First-principles data

R-3m CuAlO2(01-12) on P-4m2 InGaSb2(100) [zincblende (110)] was studied in r²SCAN+rVV10, where its work of separation equals 0.40 J/m2, its minimum atom–atom distance between film and substrate equals 2.39 Å and its dipole-induced potential shift at the interface equals -0.11 eV.